DFT results

Calculations on In2AlN3 [#36] with a fit to the RPA's screening (on r2SCAN's bands) yield an inverse screening length μ of 1.35 Å⁻¹.
Calculations on AgC2O2 [#14] with a fit to the RPA's screening (on r2SCAN's bands) yield an inverse screening length μ of 1.38 Å⁻¹.